Simulation summary

Formula & Space group & Case & Method & Remark & Result \\
\hline
Mo2RhNi & P4/mmm & - & PET-OMAD-S (machine-learned potential) & - & Hill shear modulus 117.9 GPa; Hill Young's modulus EH 305.3 GPa; single-crystal elastic constant C11 335.4 GPa; single-crystal elastic constant C12 232.6 GPa; single-crystal elastic constant C13 175.3 GPa; single-crystal elastic constant C33 394.9 GPa \\
MgZn3Se3Te & Amm2 & +3% (001) biaxial strain & PBEsol & without LO-TO splitting & highest optical phonon frequency at Γ 273 cm-1 \\
KSbF6 & Fm-3m & - & r2SCAN & - & minimum optical phonon frequency ω_min at the Γ point (imaginary modes negative) -34.95 cm-1 \\
HfTeSe & C2/m & +0.75% biaxial strain in the (100) plane & r2SCAN+D3(BJ) & - & E(ε) − E(0) 1.086 meV atom⁻¹; avg. in-plane stress (+ = tension) 0.848 GPa \\
Au3Cu2Sn & R32 & - & PBEsol & without LO-TO splitting & highest optical phonon frequency at Γ 216 cm-1 \\
RbSnAlF6 & P1 & - & r2SCAN & - & electron effective mass 1.07 m_0 \\
AuBC4N4 & P-43m & - & HSE06 & - & density ρ 2.780 g/cm3; mean nearest-neighbour (NN) spacing 1.300 Å; length of lattice vector a 5.711 Å; average Au-site bond length (4 nearest neighbors) 2.212 Å \\
Rb2HgBr3Cl & Cm & - & HSE06 & - & minimum optical phonon frequency ω_min at the Γ point (imaginary modes negative) -29.43 cm-1 \\
TaNb3Au2 & Amm2 & - & HSE06 & - & minimum optical phonon frequency ω_min at the Γ point (imaginary modes negative) 72.00 cm-1 \\
Zr3Cu2 & I4/mmm & - & mBEEF & - & cell volume per atom 18.3 A^3/atom \\
TaPt & Amm2 & on the lattice of MoPt & LDA & - & mean density of states in a window of roughly ±0.2 eV centred on EF 0.921 states/eV per atom \\
GaAl4Sb2N3 & C2 & - & PBEsol & - & mean density of states in a window of roughly ±0.2 eV centred on EF 0.243 states/eV per atom \\